Computed values

LDA (VWN) run on KTlSn2Br6 [R3] (remark: doubtful: it includes the strain energy of another functional's geometry) finished: mixing energy relative to TlSnBr3 and KSnBr3 in the R3c structure = -0.036 meV/atom